Compound, Symmetry, Case, Theory, Result, lab value
Ge2 Se1 Te1, "Pmn2₁, no. 31", "+2.4% (010) biaxial strain, out-of-plane dimension fixed", LDA, calculated minimum direct band gap 0.636 eV, -
Cl5 Nb1, "P6₃/mmc, no. 194", -, LDA, calculated minimum direct band gap 2.606 eV, Cl5 Nb1 (C2/m): band gap = 2.7 eV
Ge1 O3 Sn1, "R-3, no. 148", +1% [11-20] uniaxial strain, HSE06, calculated minimum direct band gap 3.929 eV, -
La1 Mg2 O6 Ta1, "R-3, no. 148", -, DD-RSH-CAM, calculated minimum direct band gap 7.094 eV; median of the optical transition energies 11.62 eV, -